First-principles data

Ag_4 on hydroxylated m-HfO2(-111) (2.3 terminal and 2.3 bridging OH groups per nm²) (lowest heaped or upright form) was studied in r2SCAN+rVV10, where its shortest Ag-Ag distance within the cluster equals 2.60 Å, its shortest distance to a surface O atom equals 2.28 Å, its net Bader charge on the cluster equals 0.12 e, its net Hirshfeld spin moment on the cluster equals 0.0 μB and its adhesion energy against the free cluster frozen in this shape (positive if bound) equals 2.63 eV. a 4-atom Ag cluster on bare CoSi2(111), ending in a Si-Co-Si trilayer (lowest heaped or upright form) was studied in r2SCAN+rVV10, where its shortest Ag-Ag distance within the cluster equals 2.72 Å, its shortest distance to a surface Co atom equals 2.56 Å, its net Bader charge on the cluster equals 0.12 e, its net Hirshfeld spin moment on the cluster equals 0.0 μB and its adhesion energy against the free cluster frozen in this shape (positive if bound) equals 7.59 eV.